## Ca2Pd4InSi3 (P-4m2)
r2SCAN results
spectral width of the hyperbolic regime: 0.00 eV
average interband ε₂ between 800 and 2500 nm: 39

## tetragonal In$_{3}$PdSc$_{12}$ (P4/mmm)
r2SCAN results
nearest-neighbour bond length d(Sc–Pd): 2.99 Å
d$_{NN}$(Sc–Sc): 2.99 Å
nearest-neighbour bond length d(Sc–In): 3.20 Å